Within r2SCAN meta-GGA, LaCoGe$_3$ (I4mm, #107) is found to have a phonon-limited resistivity at 300 K of 26 μΩ cm.